{"formula": "reaction Al(CH3CH(CH2)CH3)2(hfac)* → Al(CH3CH(CH2)CH3)2* + hfac* on Al-terminated θ-CuAl2(001)", "case": "hfac: hexafluoroacetylacetonate", "xc": "harmonic transition-state theory on rev-vdW-DF2", "remark": "this method missed its lab check on barriers; DFT didn't follow the whole path", "log10(kf/s⁻¹) at 200 °C": 5.2, "log10(kf/s⁻¹) at 300 °C": 6.8, "log10(kf/s⁻¹) at 400 °C": 7.9, "base-10 logarithm of the reactive sticking coefficient at 300 °C": 0.0}
{"formula": "the reaction HI* → H* + I* on Si-terminated IrSi(011) (axes b < a < c)", "xc": "harmonic transition-state theory on RPBE//rev-vdW-DF2", "remark": "the saddle is mainly another motion than the bond's breaking; the reactant is unbound in this method, so this means little", "log10(kf/s⁻¹) at 200 °C": 12.2, "log10(kf/s⁻¹) at 300 °C": 12.3, "log10(kf/s⁻¹) at 400 °C": 12.4}
{"formula": "the reaction cyclo[CH(SiCl3)CHCHCHCH]* → cyclo[CH(SiCl2)CHCHCHCH]* + Cl* on Si-terminated hexagonal MoSi2(10-11)", "xc": "harmonic transition-state theory on rev-vdW-DF2", "remark": "this method missed its lab check on barriers; the barrier may be too low, as DFT didn't follow the whole path", "log10(kf/s⁻¹) at 200 °C": -2.2, "log10(kf/s⁻¹) at 300 °C": 0.5, "log10(kf/s⁻¹) at 400 °C": 2.4, "log₁₀(k_−1/s⁻¹), reverse step, per site with θ = 1 for each reacting adsorbate, T = 300 °C": -8.0, "base-10 logarithm of the reactive sticking coefficient at 300 °C": -6.6}
{"formula": "reaction Rh(EtCp)(CO)2* + O* → Rh(cyclo[C(CHCH3)CHCHCHCH])(CO)2* + OH* on Rh(111)", "xc": "harmonic transition-state theory on optB88-vdW//rev-vdW-DF2", "remark": "the same calculation in rev-vdW-DF2 missed its lab check on barriers; the barrier may be too low, as DFT didn't follow the whole path", "log10 of the forward rate constant in s⁻¹ at 200 °C, per site at unit coverages": 4.2, "log10 of the forward rate constant in s⁻¹ at 300 °C, per site at unit coverages": 5.8, "log10 of the forward rate constant in s⁻¹ at 400 °C, per site at unit coverages": 6.9}
{"formula": "conversion of adsorbed CH3CH and adsorbed oxygen into adsorbed CH3C and adsorbed OH on Mo(110)", "xc": "harmonic transition-state theory on r²SCAN+rVV10//rev-vdW-DF2", "remark": "the same calculation in rev-vdW-DF2 missed its lab check on barriers", "log10 of the forward rate constant in s⁻¹ at 200 °C, per site at unit coverages": 1.7, "log10 of the forward rate constant in s⁻¹ at 300 °C, per site at unit coverages": 3.7, "log10 of the forward rate constant in s⁻¹ at 400 °C, per site at unit coverages": 5.1, "log₁₀(k_−1/s⁻¹), reverse step, per site with θ = 1 for each reacting adsorbate, T = 300 °C": 6.0}
{"formula": "H2O* + Cl* → HCl* + OH* step on the (111) surface of Al3Sc with mixed Al/Sc termination", "xc": "harmonic transition-state theory on r²SCAN+rVV10//rev-vdW-DF2", "remark": "the same calculation in rev-vdW-DF2 missed its lab check on barriers", "log10 of the forward rate constant in s⁻¹ at 200 °C, per site at unit coverages": 2.6, "log10 of the forward rate constant in s⁻¹ at 300 °C, per site at unit coverages": 4.1, "log10 of the forward rate constant in s⁻¹ at 400 °C, per site at unit coverages": 5.1, "log₁₀(k_−1/s⁻¹), reverse step, per site with θ = 1 for each reacting adsorbate, T = 300 °C": 8.7}
{"formula": "Zn(C2H5)2Cl* dissociation to Zn(C2H5)2* + Cl* at the (0001) surface of ruthenium", "xc": "harmonic transition-state theory on r²SCAN+rVV10//rev-vdW-DF2", "remark": "the same calculation in rev-vdW-DF2 missed its lab check on barriers; a reactant or product has no intact minimum; further bonds break past the saddle", "log10(kf/s⁻¹) at 200 °C": 11.1, "log10(kf/s⁻¹) at 300 °C": 11.4, "log10(kf/s⁻¹) at 400 °C": 11.6}
{"formula": "surface step AlH2(acac)* → AlH2* + acac* on the Cu(111) surface", "case": "acac: acetylacetonate", "xc": "harmonic transition-state theory on RPBE//rev-vdW-DF2", "remark": "only an estimate, as no saddle converged; further bonds break past the saddle", "log10(kf/s⁻¹) at 200 °C": -13.2, "log10(kf/s⁻¹) at 300 °C": -8.5, "log10(kf/s⁻¹) at 400 °C": -5.3, "log₁₀(k_−1/s⁻¹), reverse step, per site with θ = 1 for each reacting adsorbate, T = 300 °C": 9.8, "base-10 logarithm of the reactive sticking coefficient at 300 °C": -24.3}
{"formula": "CH3NCH* dissociation into CH3N* and CH* on the Al/Rh-terminated RhAl(110) surface", "xc": "harmonic transition-state theory on RPBE//rev-vdW-DF2", "log10(kf/s⁻¹) at 200 °C": -3.8, "log10(kf/s⁻¹) at 300 °C": -0.9, "log10(kf/s⁻¹) at 400 °C": 1.2, "log₁₀(k_−1/s⁻¹), reverse step, per site with θ = 1 for each reacting adsorbate, T = 300 °C": 3.5}
{"formula": "the reaction SiF2N(CH3)2* → SiFN(CH3)2* + F* on Si-terminated NiSi2(111)", "xc": "harmonic transition-state theory on rev-vdW-DF2", "remark": "this method missed its lab check on barriers", "log10(kf/s⁻¹) at 200 °C": 5.2, "log10(kf/s⁻¹) at 300 °C": 6.6, "log10(kf/s⁻¹) at 400 °C": 7.5, "log₁₀(k_−1/s⁻¹), reverse step, per site with θ = 1 for each reacting adsorbate, T = 300 °C": 5.8}
{"formula": "surface reaction SiH3(a) → SiH2(a) + H(a) on the Si termination of TiSi(210) (unit cell axes b < c < a)", "xc": "harmonic transition-state theory on optB88-vdW//rev-vdW-DF2", "remark": "the same calculation in rev-vdW-DF2 missed its lab check on barriers", "log10(kf/s⁻¹) at 200 °C": 10.9, "log10(kf/s⁻¹) at 300 °C": 11.3, "log10(kf/s⁻¹) at 400 °C": 11.6, "log₁₀(k_−1/s⁻¹), reverse step, per site with θ = 1 for each reacting adsorbate, T = 300 °C": 11.8}
{"formula": "*MoN(CO)2 → *MoN(CO) + *CO on β-Mo2N(001) (Mo/N-terminated)", "xc": "harmonic transition-state theory on optB88-vdW//rev-vdW-DF2", "remark": "the same calculation in rev-vdW-DF2 missed its lab check on barriers; the barrier may be far too high, as the path may not begin at the reactant's lowest pose; the saddle is mainly another motion than the bond's breaking", "log10(kf/s⁻¹) at 200 °C": 5.7, "log10(kf/s⁻¹) at 300 °C": 6.9, "log10(kf/s⁻¹) at 400 °C": 7.7, "log₁₀(k_−1/s⁻¹), reverse step, per site with θ = 1 for each reacting adsorbate, T = 300 °C": 8.2}
{"formula": "Cp(ads) → cyclo[CCHCHCHCH](ads) + H(ads) on the Si-terminated (111) surface of CoSi2", "xc": "harmonic transition-state theory on r²SCAN+rVV10//rev-vdW-DF2", "remark": "the same calculation in rev-vdW-DF2 missed its lab check on barriers", "log10(kf/s⁻¹) at 200 °C": 4.9, "log10(kf/s⁻¹) at 300 °C": 6.4, "log10(kf/s⁻¹) at 400 °C": 7.6, "log₁₀(k_−1/s⁻¹), reverse step, per site with θ = 1 for each reacting adsorbate, T = 300 °C": 4.0}
{"formula": "surface reaction NH3_ads → NH2_ads + H_ads on Ir(111) with 13.6 × 10¹⁴ cm⁻² of preadsorbed F", "case": "1.03 nm² surface supercell", "xc": "harmonic transition-state theory on optB88-vdW//rev-vdW-DF2", "remark": "the same calculation in rev-vdW-DF2 missed its lab check on clean surfaces' barriers", "log10(kf/s⁻¹) at 200 °C": -8.6, "log10(kf/s⁻¹) at 300 °C": -4.8, "log10(kf/s⁻¹) at 400 °C": -2.0, "log₁₀(k_−1/s⁻¹), reverse step, per site with θ = 1 for each reacting adsorbate, T = 300 °C": 6.9}
{"formula": "the reaction HCN* → CH* + N* on Si-terminated MnP-type RhSi(011) (axes b < a < c)", "xc": "harmonic transition-state theory on rev-vdW-DF2", "remark": "this method missed its lab check on barriers", "log10(kf/s⁻¹) at 200 °C": -11.1, "log10(kf/s⁻¹) at 300 °C": -7.0, "log10(kf/s⁻¹) at 400 °C": -4.0, "log₁₀(k_−1/s⁻¹), reverse step, per site with θ = 1 for each reacting adsorbate, T = 300 °C": 4.4, "base-10 logarithm of the reactive sticking coefficient at 300 °C": -14.9}
{"formula": "reaction Ta(N(CH3)2)3(NH3)* → Ta(N(CH3)2)2(NH3)* + N(CH3)2* on N-terminated ε-TaN(10-11)", "xc": "harmonic transition-state theory on RPBE//rev-vdW-DF2", "log10(kf/s⁻¹) at 200 °C": 9.2, "log10(kf/s⁻¹) at 300 °C": 9.9, "log10(kf/s⁻¹) at 400 °C": 10.4, "log₁₀(k_−1/s⁻¹), reverse step, per site with θ = 1 for each reacting adsorbate, T = 300 °C": -0.7}